First-principles data

The (110) surface plane of rock-salt CaO (Fm-3m) (thickness t = 13.3 Å) was studied in DFT-LDA, where its electron affinity (EA) equals 1.57 eV. In experiments on CaO (Fm-3m), the electron affinity is 1 eV.

Within r²SCAN+rVV10, a sheet of InGaS2 (P-3m1) (1 layer) (remark: doubtful) is found to have an electron affinity (EA) of 3.96 eV.

An atomically thin sheet of GeSe6Sn2 (C2/m) (1-layer) was studied in PBE+D3(BJ), where its electron affinity (EA) equals 5.41 eV.

Within r2SCAN meta-GGA, an atomically thin sheet of BiLaOS2 is found to have an electron affinity (EA) of 4.26 eV.

Within r2SCAN meta-GGA, a sheet of Ge4SSeTe2 (Pm) (1 layer) is found to have an electron affinity (EA) of 3.74 eV.

Within r2SCAN meta-GGA, a (110) thin film of InSb (around 12 angstroms thick, outermost antimony swapped out for phosphorus) is found to have an electron affinity (EA) of 4.53 eV.

Within DFT-LDA, the neutral point defect Sn_Se in a sheet of S3SeSn2 (36 atoms/cell) (remark: doubtful) is found to have an electron affinity (EA) of 5.26 eV.

An atomically thin sheet of In6S2SeTe3 was studied in DFT (PBE) (remark: doubtful), where its electron affinity (EA) equals 4.31 eV.